Computed values

CdZn₄Se₂Te₃ (R3m)
functional: rMS-RPBEl
mean electron mass: 0.10 m_e

Ti₄AgAl₃ (I4/mmm)
functional: hybrid DFT (HSE06)
bulk modulus: 122 GPa

Cs₂PtSTe (Imm2)
functional: PET-OMat-S+D3(BJ) (machine-learned potential)
volume: 33.0 Å³/atom

Sc3VO6 (R3)
functional: MACE-MPA-0 (machine-learned potential)
volume: 11.6 Å³/atom

Li₂MgZnN₂ (R3m), +4.5% [112̄0]/[11̄00] shear strain
functional: DFT (r2SCAN)
static permittivity: 12.2

TaFeRh₂ (P4/mmm), with the lattice vectors of TaRuRh₂
functional: MACE-MPA-0 (machine-learned potential)
remark: without LO-TO splitting
top optical phonon: 189 cm-1

CaIr₂Al₃ (P4/mmm)
functional: r2SCAN+rVV10
remark: doubtful: it includes the strain energy of another functional's geometry
energy of formation: -0.73 eV/atom

Be2CdZnTe4 (P3m1)
functional: DFT (r2SCAN)
remark: without LO-TO splitting
top optical phonon: 478 cm-1

Ta₂Mn₃Be (R3̄m)
functional: DFT-LDA
density of states within about 0.2 eV of the Fermi level: 1.164 states/eV per atom

HfRu2In (Immm)
functional: hybrid DFT (HSE06)
density of states within about 0.4 eV of the Fermi level: 0.651 states/eV per atom

CuSi₂P₃ (Imm2), (100) biaxial strain, ε∥ = -3%, ε⊥ = 0
functional: DFT (r2SCAN)
mean distance to the nearest neighbour: 2.188 Å
shortest distance from Cu to its first shell of neighbours: 2.206 Å
longest distance from Cu to its first shell of neighbours: 2.208 Å

BaPdTe (F4̄3m)
functional: rVV10
energy of formation: -1.02 eV/atom

ScGeSe₃ (Cmc2₁), under biaxial strain of +0.5% in the (010) plane
functional: rVV10
volume: 25.0 Å³/atom

NbIrGe (P6̄m2)
functional: DFT (r2SCAN)
resistivity times mean free path, ρλ (in the basal plane): 21.44 10⁻¹⁶ Ω m²
resistivity times mean free path, ρλ (along c): 28.06 10⁻¹⁶ Ω m²

AuAgSe₄ (P2/c)
functional: DFT (PBEsol)
remark: without LO-TO splitting
top optical phonon: 223 cm-1

Y2In2Se3S3 (Cm)
functional: BEEF-vdW
mean electron mass: 0.21 m_e